Computed values

PET-OMat-S (machine-learned potential) gives V2Sb (space group I4/mmm) an enthalpy of formation of 0.0 eV atom⁻¹.
WC gives Ba2CaAs2 (space group Ibam) (remark: doubtful: it includes the strain energy of another functional's geometry) an enthalpy of formation of -1.2 eV atom⁻¹.
DFT (PBEsol) gives Pb7S3SeTe3 (space group R3m) an enthalpy of formation of -0.5 eV atom⁻¹.
PET-OMat-S (machine-learned potential) predicts that Sr6CTeCl6 (space group P4/mmm) has an enthalpy of formation of -1.8 eV atom⁻¹.
rev-vdW-DF2 predicts that C10H10AuN2Se8 (space group P-1) (remark: doubtful: the cell isn't fully relaxed) has an enthalpy of formation of 0.2 eV atom⁻¹.
DFT (r2SCAN) gives Na3BrI2 (space group Imm2) an enthalpy of formation of -1.6 eV atom⁻¹.
rev-vdW-DF2 predicts that PCl2 (space group P-1) has an enthalpy of formation of -0.7 eV atom⁻¹.
rVV10 predicts that C4H12CuN2O6 (space group C2/c) has an enthalpy of formation of -0.7 eV atom⁻¹.
PET-OMAD-S (machine-learned potential) predicts that CsRbHgTe (space group P4_222) has an enthalpy of formation of -0.7 eV atom⁻¹.
AM05 predicts that HfTiN2 (space group Pmmn) (remark: doubtful: it includes the strain energy of another functional's geometry) has an enthalpy of formation of -1.8 eV atom⁻¹.
DFT (LDA) gives Hf2WV2Se10 (space group P-3m1) (remark: doubtful) an enthalpy of formation of -0.8 eV atom⁻¹.
r2SCAN+D3(BJ) predicts that TiMoSe4 (space group Cm) has an enthalpy of formation of -0.9 eV atom⁻¹.
mBEEF predicts that Sn6H18F2N2Pd (space group C2/m) (remark: doubtful: it includes the strain energy of another functional's geometry) has an enthalpy of formation of 0.0 eV atom⁻¹.
DFT (r2SCAN) predicts that pyrite-type SiO2 (space group Pa-3) has an enthalpy of formation of -2.5 eV atom⁻¹. Experimentally, SiO2 (phase not stated) has a formation enthalpy of -217.7 kcal/mol (298 K, crystalline).
DFT (LDA) gives SnBr2 (space group P4_2/mnm) (remark: doubtful: it includes the strain energy of another functional's geometry) an enthalpy of formation of -1.0 eV atom⁻¹. In experiments on SnBr2 (Pnma), the formation enthalpy is -63.6 kcal/mol (single crystal, 298 K).
PET-OMat-S (machine-learned potential) predicts that RuFeIr6 (space group P4/mmm) has an enthalpy of formation of -0.1 eV atom⁻¹.